DFT-HSE06 gives Mg4MnSe2Te3 in Imm2 (remark: not the ground state) a heat of formation of -1.11 eV per atom. r2SCAN+rVV10 predicts that W$_{2}$TiMoSe$_{8}$ (tungsten titanium molybdenum selenide) in Pmm2, No. 25 ([010]–[100] shear strain: +1.5%) has a mean nearest-neighbour distance of 2.529 Å, a minimum first-shell distance around Ti of 2.518 Å and a maximum distance from Ti to its first-shell neighbors of 2.609 Å. DFT-HSE06 gives GaCuSiO₄ in Imma, orthorhombic a calculated direct gap E$_{g}$,dir of 1.036 eV. DFT-r2SCAN predicts that CoSb2-type iridium pernitride has an atomic volume of 9.2 Å^3/atom.